## SrMgZn2F8 (space group Cmmm), (010) surface, 10.6 Å film
HSE06 hybrid DFT results
surface energy: 0.39 J/m²

## Mg<sub>2</sub>GeSiO<sub>6</sub>(010) slab (space group P2<sub>1</sub>/c, no. 14), slab thickness = 5.0 Å
SevenNet-l3i5+D3(BJ) (machine-learned potential) results
surface energy: 1.55 J/m²